DFT results

We ran r2SCAN+rVV10 on Ta2PdO7 (Pnma) and found that its heat of formation is -2.31 eV atom⁻¹.
We ran r²SCAN on Ni4Ta2Ca (I4/mmm) (remark: the magnetic order is undecided) and found that its largest atomic magnetic moment is 0.33 μ_B, its magnetisation μ0M is 0.04 T, its absolute DOS spin polarization at EF is 9 % and its energy change from FM to the most stable non-FM ordering is 0.0 meV per magnetic atom.
When Cu2Ni2Co (P4/nmm) is calculated with r²SCAN (remark: the magnetic order is undecided), the magnetic moment per atom is 0.62 μB per atom.
When D03 Cu3Sb is calculated with r2SCAN+rVV10, the theoretical Eg is 0.00 eV.